Simulation summary

clean Ru(0001), reaction Ru(acac)2(CO)2 → Ru(acac)(CO)2* + acac* (Ru(acac)2(CO)2 = bis(acetylacetonato)dicarbonylruthenium) at a full inhibitor layer of acetic acid (bound by AcOH → C2H3O2* + ½ H2; 7.6 per nm²), less one molecule per cell,, simulation cell cross-section 1.57 nm²; r²SCAN+rVV10 (remark: not checked against measurements; a surface atom is drawn up, over an unknown barrier; from a constrained structure, not a true saddle; its electronic state is in doubt); TS energy relative to separated reactants: 5.01 eV; activation barrier from the adsorbed state: 5.96 eV; increase in TS energy caused by the inhibitor, relative to the uninhibited surface, each at its best site: 8.51 eV
a-HfO2 (6.7 OH/nm²), reaction O-[C6H12BO2]* + HfCl4 → O-HfCl3* + [C6H12BO2]Cl at a full inhibitor layer of pinacolborane (bound by HBpin + H* → BC6H12O2* + H2; 3.3 per nm²), simulation cell cross-section 1.19 nm²; r²SCAN+rVV10 (remark: not checked against measurements; a surface atom is drawn up, over an unknown barrier; an unconfirmed saddle; includes a rearrangement of the surface; one patch of a glass that a learned potential made; other bonds change too; the top may be a constrained point on the way into the layer); TS energy relative to separated reactants: 1.06 eV; activation barrier from the adsorbed state: 1.50 eV
bare W(110), reaction Mo(NMe2)4 → C8H23MoN4* + H* (by C-H scission; Mo(NMe2)4 = tetrakis(dimethylamido)molybdenum) at a full inhibitor layer of butanethiol (bound by BuSH → C4H9S* + ½ H2; 6.1 per nm²), 1.48 nm² cell; r²SCAN+rVV10 (remark: not checked against measurements; from a constrained structure, not a true saddle); TS energy relative to separated reactants: 7.07 eV; activation barrier from the adsorbed state: 7.52 eV; increase in TS energy caused by the inhibitor, relative to the uninhibited surface, each at its best site: 11.45 eV